{"formula": "Zr2TaC3", "sg": "P-3m1, No. 164", "xc": "PBEsol", "electronic density of states near the Fermi level (within about 0.2 eV) [states/eV per atom]": 0.253}
{"formula": "HfAsN", "sg": "P4/nmm", "xc": "PBEsol", "electronic density of states near the Fermi level (within about 0.2 eV) [states/eV per atom]": 0.108}
{"formula": "ScAg5Si", "sg": "P4/mmm", "case": "on the lattice of ScPt5Si", "xc": "SOGGA", "electronic density of states near the Fermi level (within about 0.2 eV) [states/eV per atom]": 0.546}
{"formula": "ScCo4Zn", "sg": "F-43m", "case": "+4.5% uniaxial strain along [111], other dimensions held", "xc": "PBEsol", "electronic density of states near the Fermi level (within about 0.2 eV) [states/eV per atom]": 1.252, "near-EF spin polarization [%]": -66.70, "maximum spin magnetic moment on a single atom [Bohr magnetons]": 1.363, "strain energy [meV/atom]": 17.41, "uniaxial stress (tension positive) [GPa]": 9.827}
{"formula": "AgNi4Sn", "sg": "F-43m, No. 216", "case": "in the AgCu4Sn lattice", "xc": "LDA", "electronic density of states near the Fermi level (within about 0.2 eV) [states/eV per atom]": 1.190}
{"formula": "Y2PtTe", "sg": "R3m", "xc": "r²SCAN", "electronic density of states near the Fermi level (within about 0.2 eV) [states/eV per atom]": 0.294, "avg. Fermi velocity vF [10⁵ m/s]": 3.551, "directionally averaged bare plasma frequency [eV]": 2.145, "ħω_p,ab [eV]": 2.201, "Drude ħω_p (c-axis component) [eV]": 2.028, "direction-averaged ρλ [10⁻¹⁶ Ω m²]": 49.61}
{"formula": "Ti2NbAl5", "sg": "I4/mmm", "xc": "HSE06", "electronic density of states near the Fermi level (within about 0.2 eV) [states/eV per atom]": 0.390}
{"formula": "Zr3AgZn2", "sg": "P4/mmm, No. 123", "case": "biaxially strained by +1.6% in the (001) plane, cell otherwise fixed", "xc": "PBEsol", "electronic density of states near the Fermi level (within about 0.2 eV) [states/eV per atom]": 0.679, "strain energy [meV/atom]": 6.856, "mean in-plane stress σ∥ (positive = tensile) [GPa]": 3.584}
{"formula": "MgAgTe2", "sg": "Amm2", "xc": "PBEsol", "electronic density of states near the Fermi level (within about 0.2 eV) [states/eV per atom]": 0.410, "avg. Fermi velocity vF [10⁵ m/s]": 4.770, "shear modulus (VRH average) [GPa]": 15.12, "aggregate Young's modulus Y (VRH) [GPa]": 39.67, "directionally averaged bare plasma frequency [eV]": 3.514, "direction-averaged ρλ [10⁻¹⁶ Ω m²]": 24.05}
{"formula": "W2Re", "sg": "Cmmm, No. 65", "xc": "r²SCAN", "electronic density of states near the Fermi level (within about 0.2 eV) [states/eV per atom]": 0.675}
{"formula": "BaZrCu", "sg": "P4/nmm, No. 129", "case": "in the BaZrPt lattice", "xc": "r2SCAN+SOC", "electronic density of states near the Fermi level (within about 0.2 eV) [states/eV per atom]": 1.123}
{"formula": "Zr2AuCd", "sg": "P4mm", "xc": "r²SCAN", "electronic density of states near the Fermi level (within about 0.2 eV) [states/eV per atom]": 0.335, "avg. Fermi velocity vF [10⁵ m/s]": 5.198, "directionally averaged bare plasma frequency [eV]": 3.550, "ħω_p,ab [eV]": 4.059, "Drude ħω_p (c-axis component) [eV]": 2.204, "direction-averaged ρλ [10⁻¹⁶ Ω m²]": 23.76}
{"formula": "SrZn2AgGa", "sg": "I4mm", "case": "on the lattice of SrZn2InGa", "xc": "rev-vdW-DF2", "electronic density of states near the Fermi level (within about 0.2 eV) [states/eV per atom]": 0.518}
{"formula": "ScIr2In", "sg": "Fm-3m, No. 225", "xc": "HSE06", "electronic density of states near the Fermi level (within about 0.2 eV) [states/eV per atom]": 0.096}
{"formula": "Cu5As", "sg": "Cmmm, No. 65", "case": "in the Fe5As lattice", "xc": "HSE06", "remark": "doubtful: it relaxed to a cell whose proportions differ from the given one's by over 8%", "electronic density of states near the Fermi level (within about 0.2 eV) [states/eV per atom]": 0.221}
{"formula": "YNi2Zn4", "sg": "I4/mmm, No. 139", "xc": "SCAN+rVV10", "electronic density of states near the Fermi level (within about 0.2 eV) [states/eV per atom]": 0.449}
{"formula": "TiSiTa2C4", "sg": "P2/m, No. 10", "case": "in the TiAlTa2C4 lattice", "xc": "PBEsol", "electronic density of states near the Fermi level (within about 0.2 eV) [states/eV per atom]": 0.332}
{"formula": "MnSi2", "sg": "I4/mcm", "xc": "r2SCAN+rVV10", "electronic density of states near the Fermi level (within about 0.2 eV) [states/eV per atom]": 0.507}
{"formula": "HfPdGe", "sg": "P-6m2", "xc": "HSE06", "electronic density of states near the Fermi level (within about 0.2 eV) [states/eV per atom]": 0.304, "avg. Fermi velocity vF [10⁵ m/s]": 6.567}
{"formula": "YHfZr2N", "sg": "P4/mmm, No. 123", "xc": "optB88-vdW", "electronic density of states near the Fermi level (within about 0.2 eV) [states/eV per atom]": 1.009}
{"formula": "SrCuGe", "sg": "P63/mmc, No. 194", "case": "(11-20)-plane biaxial strain: +0.8%", "xc": "r2SCAN+D3(BJ)-ATM", "electronic density of states near the Fermi level (within about 0.2 eV) [states/eV per atom]": 0.707, "strain energy [meV/atom]": 0.916, "mean in-plane stress σ∥ (positive = tensile) [GPa]": 0.789}
{"formula": "ZnLaScCd", "sg": "I-4m2, No. 119", "case": "in the MgLaScCd lattice", "xc": "TASK", "electronic density of states near the Fermi level (within about 0.2 eV) [states/eV per atom]": 0.880, "avg. Fermi velocity vF [10⁵ m/s]": 3.648}
{"formula": "NbIrCo2", "sg": "P4/mmm", "xc": "PBEsol", "electronic density of states near the Fermi level (within about 0.2 eV) [states/eV per atom]": 0.806, "avg. Fermi velocity vF [10⁵ m/s]": 3.253, "shear modulus (VRH average) [GPa]": 161.7, "aggregate Young's modulus Y (VRH) [GPa]": 408.6, "elastic constant C11 [GPa]": 447.9, "elastic constant C12 [GPa]": 237.4}
{"formula": "AuCuAl", "sg": "Ama2, No. 40", "xc": "r2SCAN+SOC", "electronic density of states near the Fermi level (within about 0.2 eV) [states/eV per atom]": 0.264}
{"formula": "MgYAlPb2", "sg": "P3m1, No. 156", "xc": "WC", "electronic density of states near the Fermi level (within about 0.2 eV) [states/eV per atom]": 0.210}
{"formula": "IrO2", "sg": "P42/mnm", "case": "+2.25% shear strain between [100] and [001]", "xc": "LDA", "electronic density of states near the Fermi level (within about 0.2 eV) [states/eV per atom]": 0.482}
{"formula": "TiCoAgCu", "sg": "P4mm", "xc": "PBEsol", "electronic density of states near the Fermi level (within about 0.2 eV) [states/eV per atom]": 0.908, "avg. Fermi velocity vF [10⁵ m/s]": 2.207, "shear modulus (VRH average) [GPa]": 37.71, "aggregate Young's modulus Y (VRH) [GPa]": 104.6, "elastic constant C11 [GPa]": 180.2, "elastic constant C12 [GPa]": 165.2}
{"formula": "A15 Mo3Al", "sg": "Pm-3n", "xc": "LDA", "electronic density of states near the Fermi level (within about 0.2 eV) [states/eV per atom]": 0.440}
{"formula": "Ni2C", "sg": "Pnnm", "xc": "AM05", "electronic density of states near the Fermi level (within about 0.2 eV) [states/eV per atom]": 0.248}
{"formula": "Cs2HgF5", "sg": "P4/mmm, No. 123", "xc": "r²SCAN", "electronic density of states near the Fermi level (within about 0.2 eV) [states/eV per atom]": 0.766}
{"formula": "TiPd7", "sg": "Fm-3m", "xc": "MS-B86bl", "electronic density of states near the Fermi level (within about 0.2 eV) [states/eV per atom]": 1.102}
{"formula": "WTiSi3C5", "sg": "P3m1, No. 156", "case": "uniaxially strained by -0.8% along [11-20]", "xc": "HISS", "remark": "doubtful: the cells may differ in a second way, such as a distortion that only some of them made, so their differences needn't come from the stated change", "electronic density of states near the Fermi level (within about 0.2 eV) [states/eV per atom]": 0.142, "strain energy [meV/atom]": -1.907, "uniaxial stress (tension positive) [GPa]": -1.219}